phonons at Γ and the response to a field (r2SCAN+rVV10) run on trigonal InGeTe3 (P-31m) finished: DC dielectric constant specified in the AMSET settings = 18.1, effective polar phonon energy = 16 meV
a photodiode's simulation (drift-diffusion from r2SCAN and HSE06, with an input set by hand) run on monoclinic Mg2HgTe3 (Cc), wavelength: 355, thickness: 2000, diameter: 80, bias: 5, gap: HSE06, bands: semilocal, electron mobility: 380 (remark: with an input set by hand) finished: photodiode f_3dB = 8.94 GHz, quantum efficiency under 355 nm illumination = 100 %, product of 3 dB bandwidth and QE = 8.94 GHz, photodiode saturation current density = 638.6 A/cm²
HSE06 hybrid DFT run on bcc Ba finished: magnetic moment per atom = 0.00 μB per atom
BSE on r2SCAN run on tetragonal Sr4Sn3O10 (I4/mmm) finished: oxygen K-edge XANES linear dichroic signal = 1.01 Mb, Bethe-Salpeter exciton binding energy Eb of the first O 1s absorption peak = -3.3 eV
PBEsol, with HSE06's band energies run on Ba3ZnO4 (R-3c) finished: relative contribution of acoustic phonons to the resistivity for conduction electrons, to the nearest 5 per cent = 0.00 %, momentum relaxation time τm of electrons = 7 fs, μe (best axis, full e–ph matrix elements) = 14 cm2/V·s, abs(S) at ne = 10¹⁸ cm⁻³ (same model) = 510 μV K⁻¹, HSE06 electron DOS effective mass = 1.69 m_0, in-plane (basal) mobility of electrons in a uniaxial crystal = 14 cm2/V·s
r2SCAN+U run on BaMnP2O7 (P-1) finished: magnetic moment per atom = 0.00 μB per atom
derived from AMSET without the carriers' screening of phonons (r2SCAN's bands fitted to HSE06's, with spin-orbit coupling), and from the phonons' Boltzmann equation (r2SCAN) run on orthorhombic CdGeAsP (I2_12_12_1) finished: ZT at optimal n-type doping (T = 300 K, calculated κL) = 0.031
r2SCAN meta-GGA run on Ir finished: incompressibility = 380 GPa [experimental value: bulk modulus 341 GPa (fcc, 300 K, neon pressure medium, to 70 GPa, XRD compression)]
r2SCAN meta-GGA run on monoclinic ThB2O5 (C2/c) finished: density = 5.45 g/cm³, energy above the convex hull of competing phases = 8 meV per atom, cohesive energy of the solid = 7.24 eV/atom [experimental value: ThB2O5 (monoclinic, C2/m): density 5.53 g/cm³]
r2SCAN+rVV10 run on orthorhombic MgSeO3 (Pnma) finished: cell volume per atom = 11.2 Å^3/atom
r2SCAN meta-GGA run on tetragonal BaIn2Al2 (103) (I4/mmm) finished: work function = 3.89 eV
anisotropic Eliashberg theory in r2SCAN run on rhombohedral ThNbC2 (R-3m) finished: anisotropic Migdal–Eliashberg critical temperature Tc calculated with r²SCAN = 9.1 K